* m-Hf0.5Zr0.5O2 (110) slab in vacuum (P21/c, 8 cation layers), Hf and Zr ordered on alternate planes, bare slab with its in-plane cell relaxed, areas taken before relaxation: r2SCAN+rVV10 (remark: this method missed its lab check) change from the bulk in the spacing between cation layers 1 and 2 (counted from the surface, mean of both faces) -17.5 %, change from the bulk in the spacing between cation layers 2 and 3 (counted from the surface, mean of both faces) 7.3 %, change from the bulk in the spacing between cation layers 3 and 4 (counted from the surface, mean of both faces) -5.2 %, change from the bulk in the spacing between cation layers 4 and 5 (counted from the surface, mean of both faces) 3.0 %
* isolated slab with 8 metal-atom layers built from bulk ferroelectric Pca21 ZrO2 in the (101) orientation, c as the polar axis, biaxial strain of -3%, no adsorbates, positive and negative faces defined by the unrelaxed slab's polarization: r2SCAN+rVV10 (remark: this method missed its lab check; the film left that phase as it relaxed, and what it became depends on the search) change from the bulk in the spacing between cation layers 1 and 2 (counted from the polarization's positive face) -9.5 %, change from the bulk in the spacing between cation layers 2 and 3 (counted from the polarization's positive face) 6.9 %, change from the bulk in the spacing between cation layers 3 and 4 (counted from the polarization's positive face) 7.2 %, change from the bulk in the spacing between cation layers 4 and 5 (counted from the polarization's positive face) 3.7 %, change from the bulk in the spacing between cation layers 5 and 6 (counted from the polarization's positive face) 7.2 %, change from the bulk in the spacing between cation layers 6 and 7 (counted from the polarization's positive face) 7.0 %
* m-HfO2 (-111) slab in vacuum (P21/c, 2 cation layers), lattice relaxed parallel to the surface, original as-cut areas, both faces bare: r2SCAN+rVV10 (remark: this method missed its lab check) change from the bulk in the spacing between cation layers 1 and 2 (counted from the surface, mean of both faces) 2.8 %
* unsupported 6-cation-layer slab model of the brookite TiO2 (100) surface, Miller indices referred to a 9.2 × 5.4 × 5.1 Å cell, 1 H2O adsorbed per 28 Å² surface cell on each side: r2SCAN+rVV10 (remark: not checked against measurements) change from the bulk in the spacing between cation layers 1 and 2 (counted from the surface, mean of both faces) -2.3 %, change from the bulk in the spacing between cation layers 2 and 3 (counted from the surface, mean of both faces) 0.0 %, change from the bulk in the spacing between cation layers 3 and 4 (counted from the surface, mean of both faces) -0.8 %